Computed values

## atomic I adsorbed on Al-terminated D023-ZrAl3(110)
detailed balance with unit sticking on r2SCAN+rVV10//rev-vdW-DF2 results
remark: the same calculation in rev-vdW-DF2 missed its lab check on binding energies
log10 of the desorption rate constant in s⁻¹ (200 °C): -19.3
log10 of the desorption rate constant in s⁻¹ (300 °C): -13.5
log10 of the desorption rate constant in s⁻¹ (400 °C): -9.5

## adsorbed SiF3I on Co/Si-terminated CoSi2(110)
detailed balance with unit sticking on r2SCAN+rVV10//rev-vdW-DF2 results
remark: the same calculation in rev-vdW-DF2 missed its lab check on binding energies
log10 of the desorption rate constant in s⁻¹ (200 °C): 10.7
log10 of the desorption rate constant in s⁻¹ (300 °C): 11.6
log10 of the desorption rate constant in s⁻¹ (400 °C): 12.2

## CH3I* on Al/Cu-terminated η2-CuAl(001), Miller indices in the b < c < a setting
detailed balance with unit sticking on optB88-vdW//rev-vdW-DF2 results
remark: the same calculation in rev-vdW-DF2 missed its lab check on binding energies
log10 of the desorption rate constant in s⁻¹ (200 °C): 8.4
log10 of the desorption rate constant in s⁻¹ (300 °C): 9.5
log10 of the desorption rate constant in s⁻¹ (400 °C): 10.2

## adsorbed Al(CH2CHCH2)(CH3)2 on Al-terminated Ni2Al3(10-11)
detailed balance with unit sticking on r2SCAN+rVV10//rev-vdW-DF2 results
remark: the same calculation in rev-vdW-DF2 missed its lab check on binding energies
log10 of the desorption rate constant in s⁻¹ (200 °C): -6.3
log10 of the desorption rate constant in s⁻¹ (300 °C): -1.9
log10 of the desorption rate constant in s⁻¹ (400 °C): 1.2

## AlH3(N(CH3)3) surface species on Al-terminated NiAl(100)
detailed balance with unit sticking on rev-vdW-DF2 results
remark: this method missed its lab check on binding energies
log10 of the desorption rate constant in s⁻¹ (200 °C): -11.0
log10 of the desorption rate constant in s⁻¹ (300 °C): -6.0
log10 of the desorption rate constant in s⁻¹ (400 °C): -2.5

## CF2CCHCCF on the (101) face of Al/Cu-terminated θ-CuAl2
detailed balance with unit sticking on RPBE//rev-vdW-DF2 results
remark: the same calculation in rev-vdW-DF2 missed its lab check on binding energies
log10 of the desorption rate constant in s⁻¹ (200 °C): -6.3
log10 of the desorption rate constant in s⁻¹ (300 °C): -1.7
log10 of the desorption rate constant in s⁻¹ (400 °C): 1.5